Simulation summary

We ran SCAN+rVV10 on TiWS2Se2 (space group Cm, no. 8) and found that its electronic DOS in a window of about ±0.2 eV centered on the Fermi energy is 0.449 states/eV per atom. When Sc3GaN (space group Pm-3m, no. 221) is calculated with WC, the electronic DOS in a window of about ±0.2 eV centered on the Fermi energy is 0.441 states/eV per atom. We ran r2SCAN+D3(BJ)-ATM on Hf2GaO (space group R3m, no. 160) (with the lattice vectors of Ti2GaO) and found that its electronic DOS in a window of about ±0.2 eV centered on the Fermi energy is 0.730 states/eV per atom and its Fermi-surface average of vF is 2.722 10⁵ m/s. When NbO-type tungsten mononitride ((001) biaxial strain, ε = +2%) is calculated with DFT-LDA, the electronic DOS in a window of about ±0.2 eV centered on the Fermi energy is 0.308 states/eV per atom, the E_strain is 26.24 meV per atom and the half-trace of the in-plane stress tensor (compression negative) is 18.05 GPa.